- SiOₓ (amorphous, x = 1.75, cell formula Si₄₀O₇₀), reaction Si-O + HF → Si-F + H-O of one molecule with one Si-O bond, at one 1.62 Å bond picked as typical, with the attacked Si bonded to 4 O, and the leaving O to 2 Si at an angle of 125° to the bond, at the transition state: r²SCAN+rVV10 (remark: the glass is a bond-switching model; the attacked bond doesn't fully break) imaginary wavenumber with the rest of the glass held still 491 cm-1, distance from the attacked Si to the leaving O 1.77 Å, distance from the attacked Si to the molecule's F 1.96 Å, distance from the molecule's F to the transferred H 1.21 Å, distance from the leaving O to the transferred H 1.16 Å
- pristine ruthenium (0001) substrate, Cl atom (bonded to Mo, and to 2 Ru of the surface; one of 2 alike) of intact adsorbed MoO2Cl2, coverage 0.99 per nm²: r²SCAN+rVV10 (remark: partly dissociated, with a bond stretched by over 18%; at best metastable, as a reacted form is lower) bond length Cl-Mo 2.70 Å, shortest bond length Cl-Ru (to the surface) 2.53 Å, longest bond length Cl-Ru (to the surface) 2.59 Å, height above the adsorbate-free surface's top heavy atom 2.2 Å
- one Na atom on free-standing monolayer 1T-TiS2 with one S vacancy in the upper face, at the transition state for passing through: r²SCAN+rVV10 deformation energy of the sheet 2.60 eV
- slab model of the orthorhombic Pca21 HfO₂ (001) surface (free-standing, 6 cation layers), polar axis c, with 3 H2O taken up on each face per 26 Å² cell, faces named by its polarization as cut: r²SCAN+rVV10 (remark: not checked against measurements; the film left that phase as it relaxed, and what it became depends on the search) mean cation Bader charge in cation layer 1 (counted from the polarization's positive face) 2.66 e, mean cation Bader charge in cation layer 2 (counted from the polarization's positive face) 2.65 e, mean cation Bader charge in cation layer 3 (counted from the polarization's positive face) 2.65 e, mean cation Bader charge in cation layer 4 (counted from the polarization's positive face) 2.65 e, mean cation Bader charge in cation layer 5 (counted from the polarization's positive face) 2.65 e, mean cation Bader charge in cation layer 6 (counted from the polarization's positive face) 2.66 e
- thermal Ir ALD recipe on Ir(111) with IrF₆ dosed first and AlH₃(N(CH₃)₃) second, doses: 10 Pa for 2 s then 100 Pa for 10 s, with 5 s purges: a mean-field microkinetic model on r²SCAN+rVV10//rev-vdW-DF2 (worse than guessing on published processes) (remark: this model missed its lab check; no growth of Ir, with solid AlF3 favoured; that may be false, as this functional puts deposition too far uphill) net Ir growth per cycle (100 °C) 0.00 atoms/nm²
- gaseous GaMe2(NiPr2)⁺, doublet, cation of: (diisopropylamido)dimethylgallium: ωB97X-D3(BJ) Hirshfeld charge on the Ga atom 0.57 e, Hirshfeld charge on each methyl ligand -0.07 e, Hirshfeld charge on the diisopropylamido ligand 0.56 e, Hirshfeld spin population on the Ga atom 0.02, Hirshfeld spin population on each methyl ligand 0.01, Hirshfeld spin population on the diisopropylamido ligand 0.95
- inward diffusion of F at the Al-terminated γ-TiAl(110) surface, indices of the four-atom cell, 1.5 F atoms/nm², from its most stable site on the surface to that up to 2.15 Å deep: RPBE on rescaled rev-vdW-DF2 geometries (remark: not checked against measurements) overall barrier (without zero-point energy) 2.80 eV
- H atom transfer from adsorbed Si₃H₈ to the Si-terminated Mo₃Si(110) surface, leaving SiH₃SiHSiH₃*: optB88-vdW//rev-vdW-DF2 (remark: the same calculation in rev-vdW-DF2 missed its lab check; it probably has a faster way to split) activation barrier from the adsorbed reactant 0.49 eV, energy of the transition state relative to the gas-phase reactant -1.46 eV
- splitting of CH₂NH* into CH₂* + NH* on the mixed cobalt/silicon-terminated CoSi(100) surface: RPBE//rev-vdW-DF2 (remark: not checked against measurements) reaction energy (each species adsorbed separately) 0.35 eV
- third intermediate in the aqueous oxidation of the In-P bond of In(OH)2(H2O)-PH2 (a cluster model of InP) by H2O2, 3 further explicit waters, etchant at 1 mol/L, multistep oxidation; at this point: with the bond whole and a new group other than water on the metal after the oxidant has split: B3LYP-D4/C-PCM In-P distance (bond to the leaving group) 2.558 Å
- [Ti(C₈H₅O₄)(OH)₃(H₂O)₂] in water, octahedral, singlet, ligand bound by 1 carboxyl O, protonated at carboxyl O; ligand, in any protonation state: phthalate: ωB97M-V/SMD//B3LYP-D4 with 12 explicit outer waters total intrinsic atomic orbital charge on the outer waters 0.11 e
- cubic boron arsenide (BAs) [F-43m], (111) coherent twin boundary, a rotation twin, under 2% tensile biaxial strain in the plane: DFT-r2SCAN (remark: not checked against measurements) fault energy 39.0 mJ/m²